YbSb2S4 (Pnma), (001) surface, ending in Sb over S and S | DFT-r2SCAN | Yb magnetic moment (topmost sites, within atomic spheres) 0.57 Bohr magnetons
MnPt7 (Fm-3m), (110) surface, ending in half a plane of Pt over MnPt3 | DFT-r2SCAN | E$_{vac}$ − E$_{F}$ 5.2 eV
Na$_{2}$Pd(NO$_{3}$)$_{4}$ (P2$_{1}$/c), (010) slab, top layer half a plane of O, then N, 2 O, half a plane of O, O, N, Na, O, Pd, O, Na, N, O, 2 O, 2 O, N, N, 2 O, 2 O and O, from the bulk band edges | DFT-r2SCAN | VBM depth below vacuum 7.4 eV
GaN$_{0.933}$Sb$_{0.067}$ (F$\bar{4}$3m), random solid solution | DFT-r2SCAN | ΔE$_{mix}$ 161.6 meV per atom | symmetric Margules parameter W 5.193 eV per shared site | D$_{calc}$ 6.19 g/cc | (V − V$_{Vegard}$)/V$_{Vegard}$ -0.1 %
PtP$_{2}$O$_{7}$ (P2$_{1}$/c), (001) slab, top layer half a plane of O, then O, P, PO$_{2}$, half a plane of O and O | DFT-r2SCAN | change in distance of the outermost O atoms from the slab midplane on relaxation 0.10 Å
monoclinic HfO2 (P21/c), Ba on Hf's site next to F on O's site | DFT-HSE06 | pairing energy (Fermi energy at mid-gap, positive if bound) 1.02 eV | pairing energy (Fermi energy at the conduction band edge, positive if bound) 0.98 eV
BaTaF7 (Pa-3), Y on Ba's site, site 4b at 0.5 0.5 0.5 | r2SCAN with HSE06 band edges (remark: further charges may be stable) | zero-phonon line (ZPL) for hole capture at q = 0 6.26 eV | Franck–Condon relaxation energy on hole trapping by the 0 charge state 1.25 eV | mean energy of the phonons coupled to hole capture by a centre of charge 0 63 meV | lower bound to the Huang-Rhys S factor for hole capture at a centre in charge state 0 19.9 | classical barrier for nonradiative hole capture in charge state 0 5.00 eV | free-to-bound emission peak (radiative hole capture, initial q = 0) 5.01 eV
rutile GeO2 (P42/mnm), vacancy of Ge next to a vacancy of O | DFT-r2SCAN (remark: v_Ge–v_O(-4) may not be converged; v_Ge–v_O can rearrange into a lower defect; at or just beyond a band edge in HSE06) | charge-state transition level (2-/4-) referenced to the VBM 2.97 eV
Ho$_{2}$Cu(SO$_{4}$)$_{2}$(TeO$_{3}$)$_{2}$ (P$\bar{1}$), (011) slab, top layer half a plane of O, then half a plane of S$_{2}$O$_{2}$, O, half a plane of O and Ho | DFT-r2SCAN (remark: 4f levels left out) | mean in-plane tensile surface stress 0.6 N/m
scandium iron telluride Sc$_{6}$FeTe$_{2}$ (P$\bar{6}$2m) | DFT-r2SCAN | electronic density of states N(E$_{F}$) with SO coupling 0.84 per eV per atom
KMo$_{2}$O$_{2}$Cl$_{7}$ (C2/c), (001) slab, top layer Cl, then Cl | r2SCAN+U+rVV10 | surface energy γ 0.2 J m⁻²
Hf2AlC MAX phase (P63/mmc), neutral Al vacancy, Al-rich | DFT-r2SCAN | energy of formation 2.9 eV